First-principles data

Q: What does r2SCAN on r2SCAN+rVV10 geometries give for a free-standing (-111) film of 6 cation layers cut from monoclinic (P21/c) Hf0.5Zr0.5O2 (Hf and Zr in alternate planes, with 2 H2O taken up on each face, doped with 1 Sr for Hf and 1 O vacancy per 44 Å² cell, dopants in the second cation layer at the face with the higher vacuum level before doping) (remark: the same calculation in r2SCAN+rVV10 missed its lab check)?
A: The E_seg, energy with the dopant at the segregated site minus that with it at the film center is -0.146 eV per Sr.